First-principles data

| crystal | space group | case | theory | remark | result | observed |
|---|---|---|---|---|---|---|
| Mn₂FeSi | F4̄3m | - | r2SCAN+rVV10 | not the ground state | net magnetic moment μ 1.98 μB per atom | - |
| NbTiMo4 | P3m1 | - | GGA-PBEsol | without LO-TO splitting | highest Γ-point phonon frequency 293 cm^-1 | - |
| Heusler Pd₂InMg | - | - | GGA-PBEsol | - | atomic volume 16.3 Å^3/atom | - |
| Al₂B₅N₆P | R3m | +3% biaxial strain in the (0001) plane | GGA-PBEsol | without LO-TO splitting | highest Γ-point phonon frequency 1169 cm^-1 | - |
| HfV₂PtS₈ | C2/m | on the lattice of HfSn2PtS8 | PBEsol+DMFT | - | maximum PM-phase persistent d-shell moment 1.033 μB; largest instantaneous d-electron local moment 1.916 μB; effective mass enhancement 2.043 | - |
| InN | F-43m | -2.4% biaxial strain in the (001) plane | HSE06 hybrid DFT | - | calculated band gap Eg 0.47 eV | unstrained InN (zincblende, F-43m): band gap = 0.61 eV (direct) |
| Ga₂AlP₂As | Cm | - | GGA-PBEsol | - | bulk elastic modulus 80 GPa | - |
| Nb₂MoPt | Fm3̄m | - | SevenNet-l3i5 (machine-learned potential) | - | atomic volume 16.8 Å^3/atom | - |
| TiCoSi | P6̄2m | - | r2SCAN meta-GGA | doubtful | phonon resistivity ρph perpendicular to c at T = 300 K 162.2 μΩ-cm; ρc (phonon-limited, 300 K) 52.42 μΩ-cm; λep 0.394; electron MFP at 300 K 2.195 nm | - |
| TiMnNiAl | F4̄3m | - | r2SCAN+rVV10 | - | density of states within about 0.2 eV of the Fermi energy 0.121 states/eV per atom | - |
| CaZrSb | P4/nmm | - | PET-OMAD-S (machine-learned potential) | - | lowest zone-centre optic mode frequency (negative when imaginary) 88.12 cm^-1 | - |
| TiRhCuSn | F4̄3m | - | vdW-DF2 | doubtful: the cell is unstable against strain in DFT | elastic constant C11 110.6 GPa; elastic constant C12 124.5 GPa; elastic constant C44 38.41 GPa | - |
| Ba₂CaZn₃O₃S₃ | R3 | - | GGA-PBEsol | - | atomic volume 19.3 Å^3/atom | - |
| Mg2NiN2 | C2/m | -1.5% biaxial strain in the (001) plane | GGA-PBEsol | without LO-TO splitting | highest Γ-point phonon frequency 711 cm^-1 | - |
| PtNi₂Si₃ | P4/mmm | - | r2SCAN meta-GGA | without LO-TO splitting | highest Γ-point phonon frequency 346 cm^-1 | - |
| Cs₂Rb₂BeAsP | R3m | +0.75% biaxial strain in the (0001) plane | r2SCAN+D3(BJ)-ATM | - | calculated minimum vertical band gap 1.392 eV | - |